compound & symmetry & method & remark & ΔH$_{mix}$ relative to RbAlS$_{2}$ (C2/c) and CsAlS$_{2}$ (C2/c) [meV atom⁻¹] \\
\hline
CsRbAl$_{2}$S$_{4}$ & C2 & LDA & doubtful: it includes the strain energy of another functional's geometry & -0.351 \\